DFT results

Within PBEsol, Au8InSn2 (C2/m) is found to have a separation of the closest pair of atoms of 2.869 angstrom.
Within r2SCAN, Y₆C₂PS₃ (No. 12) is found to have a separation of the closest pair of atoms of 2.547 angstrom.